Formula  Space group  Case  Functional  V/N [Å³ per atom]
ZrSi4GeN8  I-4  -1.6% biaxial strain in the (001) plane  MACE-MPA-0 (machine-learned potential)  11